crystal  symmetry  case  theory  N(E) within ~0.2 eV of EF [states/eV per atom]
PtSeTe(010) surface  P2₁/m  9.8-Å-thick slab  mBEEF  0.357